bare Mo(110), surface Mo atom (bonded to 10 Mo, and to Zn and C of the adsorbate; 0.1 Å above the adsorbate-free surface's top heavy atom) beside intact adsorbed ZnMe2, coverage 0.89 per nm² by r2SCAN ΔSCF on r2SCAN+rVV10 geometries (remark: its lab check passed, but had no case like this; at best metastable, as a reacted form is lower) → core-level Mo 3d5/2 binding energy (from the Fermi level, calibrated to one measured line) 227.76 eV, core-level Mo 3d5/2 binding-energy shift (relative to the substrate's own line) -0.14 eV, initial-state part of the Mo 3d5/2 shift (relative to the substrate's own line) -0.01 eV, final-state (screening) part of the Mo 3d5/2 shift (relative to the substrate's own line) -0.13 eV